DFT results

a-InGaZnO4 (cooling rate 270 K/ps), O atom (bonded to 3 In; 3.19 Å from the defect) at an O vacancy holding one H (charge -1; as H on metal; the missing O was bonded to 2 In and 1 Ga; nearest metals Zn at 1.7 Å, In at 2.0 Å, In at 2.5 Å, Zn at 3.0 Å and Ga at 3.5 Å); LAK on r2SCAN geometries (remark: such values missed their lab check; a learned potential made the glass; it may ionize in a larger cell; metals trap two of the electrons, and in HSE06 such forms are almost never as stable as charge +1); oxygen-17 quadrupolar coupling C_Q: 3.35 MHz